DFT results

r²SCAN (VASP, relaxed, arrangements: 3) run on arsenic diffusing across Si³⁺–O–Si⁴⁺ bridge 4 (∠Si–O–Si = 119°) in amorphous SiO2 containing an oxygen vacancy and carrying a net charge of +1 finished: reaction energy of the hop = 0.840 eV
r²SCAN (our DFT code, on a learned potential's structure, mesh ang: 45.5) run on a Σ3(112) grain boundary in Mo finished: grain boundary formation energy = 0.67 J m⁻²
r2SCAN run on a Σ13(510) grain boundary in Cu finished: grain boundary formation energy = 0.954 J m⁻², GB expansion e_GB = 0.253 Å, area-specific resistance = 0.109 fΩ m²
BEEF-vdW (VASP) run on oxygen on Ru(0001), after 30 L of O2 at 400 K finished: incremental adsorption energy per atom for the last O atoms = -1.76 eV, E_ads,avg(O) = -2.21 eV
HSE06 run on Si diffusion step along Si(0)-Si(II)-O at the Si(001)-SiO2 boundary (structure A, entry 47, 2.36 Å Si-Si bond, 147° Si-O-Si angle) finished: formation energy (reference: atom in c-Si) = 4.61 eV, reaction energy of the hop = -1.39 eV, migration barrier = 0.0900 eV
HSE06 run on P hop in a-SiO2 structure F (total charge +1, Si⁴⁺–O–Si⁴⁺ path across site 38, θ(Si–O–Si) = 141°) finished: formation energy E_f with respect to the atom in crystalline silicon and a host of the same charge = -0.16 eV
kinetic Monte Carlo on r²SCAN (VASP) run on O/Pt(111) (1 L O2 at 450 K) finished: oxygen surface coverage = 0.01 ML
HSE06+SOC run on P for Si in plane 4 (site 1, with 4 Si as neighbours) at a contact of amorphous Ni0.50(Si,Ge)0.50 on Si0.5Ge0.5, sample 3 finished: impurity segregation energy from the bulk = -0.68 eV, electron barrier height shift = -0.612 eV